compound, symmetry, case, method, change of ²⁷Al's mean shielding with volume [ppm per %], largest span of ²⁷Al's shielding [ppm]
tetragonal tristrontium aluminate, I4/mmm, element: Al, r2SCAN-L, 0.47, 65